Computed values

| Crystal | Space group | Functional | Result |
|---|---|---|---|
| lead neptunium fluoride PbNpF<sub>6</sub> | Fm-3m | r2SCAN | E(VB) − E(VB−1) in the spin channel of the valence-band maximum 0.00 eV; absolute VBM↑–VBM↓ separation 1.71 eV |
| N4PuSm2 | Pbam | r2SCAN | E(VB) − E(VB−1) in the spin channel of the valence-band maximum 0.00 eV |
| Te6Tl2UY2 | C2/m | r²SCAN+rVV10 | E(VB) − E(VB−1) in the spin channel of the valence-band maximum 0.05 eV |
| lead platinum neptunium oxide Pb<sub>2</sub>PtNpO<sub>6</sub> | C2/m | r2SCAN | E(VB) − E(VB−1) in the spin channel of the valence-band maximum 0.19 eV |
| rock salt MnTe | - | r²SCAN+rVV10 | E(VB) − E(VB−1) in the spin channel of the valence-band maximum 0.00 eV |
| KS<sub>4</sub>SiYb | P2<sub>1</sub> | r2SCAN | E(VB) − E(VB−1) in the spin channel of the valence-band maximum 0.04 eV |
| rubidium europium manganese oxide RbEuMnO<sub>3</sub> | Cmcm | r²SCAN+U | E(VB) − E(VB−1) in the spin channel of the valence-band maximum 0.00 eV |
| scandium vanadium molybdenum oxide Sc<sub>2</sub>VMoO<sub>6</sub> | R3 | r²SCAN+U | E(VB) − E(VB−1) in the spin channel of the valence-band maximum 0.00 eV |
| sodium manganese titanium sulfide Na<sub>3</sub>MnTi<sub>2</sub>S<sub>6</sub> | P-1 | r2SCAN | E(VB) − E(VB−1) in the spin channel of the valence-band maximum 0.33 eV |
| Cs2LiRuCl6 | P-3m1 | r²SCAN+rVV10 | E(VB) − E(VB−1) in the spin channel of the valence-band maximum 0.00 eV |
| InCmS3 | Pmc21 | r2SCAN | E(VB) − E(VB−1) in the spin channel of the valence-band maximum 0.05 eV |
| Fe<sub>2</sub>NiO<sub>24</sub>P<sub>6</sub>V<sub>3</sub> | P1 | r²SCAN+U | E(VB) − E(VB−1) in the spin channel of the valence-band maximum 0.54 eV; absolute VBM↑–VBM↓ separation 0.47 eV |
| Cu<sub>5</sub>O<sub>18</sub>Te<sub>3</sub>Zn<sub>4</sub> | C2/c | r2SCAN | E(VB) − E(VB−1) in the spin channel of the valence-band maximum 0.26 eV |
| europium niobium vanadium oxide Eu<sub>2</sub>NbVO<sub>6</sub> | P2<sub>1</sub>/c | r²SCAN+U | E(VB) − E(VB−1) in the spin channel of the valence-band maximum 0.07 eV |
| CuGe<sub>2</sub>O<sub>8</sub>Y<sub>2</sub> | Cm | r2SCAN | E(VB) − E(VB−1) in the spin channel of the valence-band maximum 0.00 eV |
| lithium chromium oxide Li<sub>3</sub>Cr<sub>4</sub>O<sub>8</sub> | R-3m | r²SCAN+U | E(VB) − E(VB−1) in the spin channel of the valence-band maximum 0.05 eV |
| potassium cadmium fluoride K<sub>3</sub>CdF<sub>7</sub> | Cm | r2SCAN | E(VB) − E(VB−1) in the spin channel of the valence-band maximum 0.36 eV |
| FHNiO | R3m | r²SCAN+U+rVV10 | E(VB) − E(VB−1) in the spin channel of the valence-band maximum 0.00 eV |
| cesium lithium iron bromide CsLiFe<sub>2</sub>Br<sub>8</sub> | C2/m | r²SCAN+U+rVV10 | E(VB) − E(VB−1) in the spin channel of the valence-band maximum 0.05 eV |
| scandium chromium nitride ScCrN<sub>2</sub> | R-3m | r2SCAN | E(VB) − E(VB−1) in the spin channel of the valence-band maximum 0.26 eV |
| cobalt vanadium oxide CoVO<sub>3</sub> | P-1 | r²SCAN+U | E(VB) − E(VB−1) in the spin channel of the valence-band maximum 0.10 eV |
| CsAgUTe3 | Cmcm | r²SCAN+rVV10 | E(VB) − E(VB−1) in the spin channel of the valence-band maximum 0.00 eV |
| cobalt hafnium bromide CoHfBr<sub>6</sub> | P-31c | r²SCAN+U+rVV10 | E(VB) − E(VB−1) in the spin channel of the valence-band maximum 0.00 eV |
| BaCo<sub>3</sub>H<sub>2</sub>O<sub>10</sub>V<sub>2</sub> | R-3m | r²SCAN+U | E(VB) − E(VB−1) in the spin channel of the valence-band maximum 0.01 eV |